Compound, Symmetry, Case, Theory, Formation enthalpy [eV]
In5Ga2AlSb8, Amm2, "neutral In-on-Sb antisite (next to 2 Ga and 2 In), 32-atom cell, from the pure elements", DFT-r2SCAN, 1.4